Simulation summary

With r²SCAN, we obtain for the (100) surface of SrIrPdGa2 (P4/nmm) (8.7 Å film) (remark: doubtful) a near-Fermi-level density of states (DOS, window half-width ≈ 0.2 eV) of 0.427 states/eV per atom.
With vdW-DF-cx, we obtain for the (101) surface of Ta5Mo4Ni (P4/mmm) (9.4 Å film) (remark: doubtful: it includes the strain energy of another functional's geometry) a specific surface energy of 3.6 J/m^2.
Calculations on Zr₄Se₃S (I4mm, no. 107) with GGA-PBEsol yield a heat of formation of -1.4 eV atom⁻¹.
With GGA-PBEsol, we obtain for MgCdZn₄O₆ (C2/m, no. 12) a polycrystalline transverse sound velocity of 3.140 km s⁻¹ and a Debye temperature Θ_D from the average sound velocity of 481.6 K.
Calculations on Sc_Hf in Hf₄Co₇Ge₆ (Im-3m, no. 229) (sublattice concentration 1/8) with GGA-PBEsol yield a near-Fermi-level density of states (DOS, window half-width ≈ 0.4 eV) of 0.470 states/eV per atom.
With MS-B86bl, we obtain for CdHg2S3 (Imm2) (remark: doubtful: it includes the strain energy of another functional's geometry) a heat of formation of -0.2 eV atom⁻¹.
With r²SCAN, we obtain for Oᵢ⁰ in Au₃Ag₇Sn (P3m1, no. 156) (33 atoms per supercell) a near-Fermi-level density of states (DOS, window half-width ≈ 0.4 eV) of 0.272 states/eV per atom.
With r²SCAN, we obtain for Cs2AcYTe4 (Imm2) a theoretical density of 5.246 g/cm³, an average nearest-neighbor distance of 3.344 Å, a lattice parameter a of 4.719 Å, a lattice parameter b of 35.77 Å, a c-axis length of 8.191 Å and an average nearest-neighbor distance around Ac (CN = 6) of 3.330 Å.
Calculations on the (110) surface of VSnS4 (Imma) (4.9 Å film) with r2SCAN+rVV10 yield a near-Fermi-level density of states (DOS, window half-width ≈ 0.2 eV) of 0.267 states/eV per atom and a highest spin moment of any atom of 0.507 Bohr magnetons.
With r²SCAN, we obtain for V_Zr⁰ (site 1 of 2) in Zr₃Cr₂N₅ (C2/m, no. 12) (30 atoms per supercell) a near-Fermi-level density of states (DOS, window half-width ≈ 0.4 eV) of 0.248 states/eV per atom, a spin polarisation of the electronic states near the Fermi level of -9.13 %, a cell spin magnetic moment of 13.49 Bohr magnetons and a highest spin moment of any atom of 2.440 Bohr magnetons.
Calculations on a 2D sheet of Cu₂CrSe₄ (I-42m, no. 121) (2L) with r²SCAN yield an E_vac − E_CBM of 4.9 eV.
With r²SCAN, we obtain for the (110) surface of VRuIrGa (F-43m, no. 216) (6.4 Å thick layer) an electron work function of 4.8 eV.
Calculations on the (010) surface of InGeTe₃ (P2₁/m, no. 11) (10.6 Å thick layer) with HSE06 (remark: doubtful: it includes the strain energy of another functional's geometry) yield a specific surface energy of 0.2 J/m^2.
Calculations on the (11-20) surface of MgLaNi₂Si₂ (P-3m1, no. 164) (6.1 Å thick layer) with r²SCAN yield an average nearest-neighbor distance of 2.465 Å, a geometric slab thickness excluding atomic radii of 4.512 Å and a minimum interatomic distance of 2.259 Å.
With r2SCAN+SOC, we obtain for In₇PbO₁₂ (P-1, no. 2) (well-separated dopants) (remark: doubtful: it includes the strain energy of another functional's geometry) a pair interaction energy (negative = attractive) of -0.420 eV.
Calculations on FeCoSi (Pnma, no. 62) with GGA-PBEsol yield a heat of formation of -0.5 eV atom⁻¹.